Simulation summary

Task: estimate the r2SCAN result for tetragonal FeCuCa2O3S [#129].
Answer: main component V_zz of the EFG tensor at Cu -0.24 ×10²¹ V/m², η_Q(Cu) 0.00, absolute value of the nuclear quadrupole coupling constant of copper 1.25 MHz, frequency of the uppermost Cu NQR line 0.626 MHz, main component V_zz of the EFG tensor at Fe 4.29 ×10²¹ V/m² and η_Q(Fe) 0.00